1. CaCd2As2 in P-3m1: r²SCAN formation energy -0.75 eV/atom
2. SrMnSeO6 in P312: r2SCAN+U isochoric specific heat at 298 K 0.501 J/(g K)
3. BaMg3TiN4 in Cm: r²SCAN (remark: signs depend on the cell's orientation) ions' part of the Pockels coefficient (r42) -2.49 pm/V, ions' part of the Pockels coefficient (r23) -2.26 pm/V, ions' part of the Pockels coefficient (r31) -2.09 pm/V, ions' part of the Pockels coefficient (r53) -1.16 pm/V, ions' part of the Pockels coefficient (r33) -0.80 pm/V, ions' part of the Pockels coefficient (r62) 1.07 pm/V
4. Ba2MgC6O6N6 in R-3: r²SCAN static dielectric constant 8.1